DFT results

At the AM05 level, Rh (rhodium) (P63/mmc) (remark: without LO-TO splitting) shows a highest phonon wavenumber at q = 0 (without LO–TO splitting) of 255 cm⁻¹.
According to r2SCAN, Sc2Se3 (scandium(III) selenide) (Pnma) (+1% isotropic strain within the (100) plane) has a calculated Eg^dir of 0.534 eV. Measurements on unstrained Sc2Se3 (Fddd) find a band gap of 2.13 eV.